1. InAsSe in Pnma: vdW-DF3-opt2 formation energy per atom -0.29 eV/atom
2. palmierite-type Ba3Nb2O8: r2SCAN+rVV10 formation energy per atom -3.21 eV/atom
3. Sr2Mg12Ag7 in P-6: r2SCAN+rVV10 formation energy per atom -0.14 eV/atom
4. K3Au3Sb2 in R-3m: r2SCAN+rVV10 formation energy per atom -0.51 eV/atom
5. ordered HgSe0.2S0.8 in R3m: DFT (r2SCAN) formation energy per atom -0.21 eV/atom
6. TiNb2B4 in Immm: DFT-PBEsol formation energy per atom -0.95 eV/atom
7. Mg2HgZnS4 in I-4: DFT (r2SCAN) formation energy per atom -1.12 eV/atom
8. TeS4O14 in P21/c: r2SCAN+rVV10 formation energy per atom -1.21 eV/atom